{"compound": "CaMgCu", "space_group": "I4mm", "method": "HSE12s", "Fermi velocity averaged over the Fermi surface [10⁵ m/s]": 5.788}
{"compound": "Ga₂SeTe₂", "space_group": "R3̄m, #166", "method": "rVV10", "E_form [eV per atom]": -0.20}